amorphous InGaZnO4 of low density (5.53 g/cm³), In atom (with a share of the trapped electrons; neighbours O at 2.14, 2.20, 2.20 and 2.47 Å; nearest metal Ga at 2.60 Å; 1.71 Å from the defect) at an O vacancy (charge 0; the missing O was bonded to 1 In and 2 Ga; nearest metals Ga at 1.5 Å, In at 1.7 Å, Ga at 2.5 Å, Zn at 3.3 Å and In at 3.4 Å) / HSE06 on r2SCAN geometries (remark: such values missed their lab check, which had only other elements; a learned potential made the glass) / ¹¹⁵In NMR quadrupolar coupling parameter C_Q: 393 MHz / electric-field-gradient (EFG) asymmetry η: 0.33
a-In–Ga–Zn–O with cation ratio In:Ga:Zn = 10:1:1, In atom (bonded to 5 O; 3.97 Å from the defect) at an O vacancy (charge +2; the missing O was bonded to 2 In, 1 Ga and 1 Zn; nearest metals Zn at 1.9 Å, In at 2.3 Å, In at 2.5 Å, Ga at 2.5 Å and Ga at 3.6 Å) / LAK on r2SCAN geometries (remark: such values missed their lab check, which had only other elements; a learned potential made the glass) / ¹¹⁵In NMR quadrupolar coupling parameter C_Q: 266 MHz